Calculated properties

Compound	Space group	System	Theory	Remark	Result
Ca2RhB10	Pbam	-	r2SCAN	-	ρλ product along the least favorable axis 51.2 ×10⁻¹⁶ Ω m²
PtSiS	Pca2_1	-	r2SCAN shifted to the HSE06 gap	-	refractive index n (λ → ∞) 3.59; electronic part of the relative permittivity (εel) 12.9; refractive index at 589 nm 4.23; optical birefringence (λ → ∞) 0.031; 589 nm birefringence 0.051; direct absorption onset at α = 1 μm⁻¹ 2.29 eV
Ti(SO4)2	C2/m	-	r2SCAN+rVV10	-	formation enthalpy -1.81 eV per atom
Ta2NbZn	P2_1/m	-	r2SCAN	-	σ_abs/V for a small spherical nanoparticle in water at λ = 400–700 nm 15 μm²/μm³; σ_abs/V for a small spherical nanoparticle in water at λ = 700–1350 nm 4.2 μm²/μm³
RbK2LaCl6	R3	-	r2SCAN+rVV10	-	energy separation between the two highest valence bands 0.00 eV
ZrRu5Al4	P4/mmm	-	r2SCAN	-	unscreened Drude plasma energy 5.74 eV; smallest principal value of unscreened ħω_p 4.32 eV; lowest plasmon energy 22.36 eV; absorptance averaged over the solar spectrum in the opaque limit 41 %; light transmittance τv of a 10 nm layer 35 %; hyperbolic window width 0.00 eV
Rb2SiAs2	Ibam	-	r2SCAN+rVV10	-	mh* (∥ c) 0.44 m0; b-axis hole mass mh,b 1.6 m0; mh* along a 2.7 m0
AgCuSbO4	Imma	-	r2SCAN	elastically unstable	density 6.61 g/cm³
HgInSI	P3m1	-	HSE06	-	calculated Eg^dir 1.53 eV; calculated band gap with SOC 1.30 eV; calculated spin-orbit-corrected direct band-gap energy 1.30 eV
Mg6ZnGa2	C2/m	-	r2SCAN	-	C11 60.1 GPa; C12 41.8 GPa; C13 39.2 GPa; C22 75.5 GPa; C23 25.2 GPa; C33 81.9 GPa
Rb2USi3O9	P6_3/m	-	r2SCAN+U	-	dNN(Si–O) 1.61 angstrom; dNN(U–O) 2.26 angstrom; dNN(Rb–O) 2.96 angstrom
AcP5	P2_1/m	-	r2SCAN	-	mean Bader atomic volume of actinium 25.3 Å3; mean Bader atomic volume of phosphorus 23.2 Å3
Ag3VSeS3	R3m	-	r2SCAN+rVV10 shifted to the HSE06 gap	-	refractive index n (λ → ∞) 2.48; electronic part of the relative permittivity (εel) 6.16; refractive index at 589 nm 3.06; optical birefringence (λ → ∞) 0.009; 589 nm birefringence 0.048; direct absorption onset at α = 1 μm⁻¹ 2.10 eV
Na9Sn4	P63/mmc	119Sn Mössbauer spectrum	r2SCAN	-	average Mössbauer isomer shift (IS) referenced to CaSnO3 or SnO2 2.14 mm/s
Y2IrSb	Amm2	-	r2SCAN	-	ε2^inter(3 eV) 13; ε2^inter(5 eV) 9.5
TiCl4	P21/c	-	r2SCAN+rVV10 shifted to the HSE06 gap	-	direct absorption onset at α = 1 μm⁻¹ 4.66 eV; calculated excess of the optical onset over the energy gap 0.03 eV; direct absorption onset at α = 10 μm⁻¹ 4.71 eV; linear absorption coefficient (direct transitions, 589 nm) 0.00 per μm; photovoltaic efficiency limit of a 0.5 μm film from direct optical transitions 0.0 %